At the r²SCAN+D3(BJ) level, As_Se (site 1 of 4) in VSe2 [P-6m2, hexagonal] (1 in 24) shows a DOS near E_F (about ±0.4 eV) of 0.391 states/eV per atom, a spin polarization near E_F of 33.94 %, a total magnetic moment per cell of 13 Bohr magnetons and a largest on-site spin moment of 1.285 Bohr magnetons.
At the r²SCAN-L level, Sn2ReMoS8 [P-6m2, hexagonal] shows a DOS near E_F (about ±0.4 eV) of 0.241 states/eV per atom.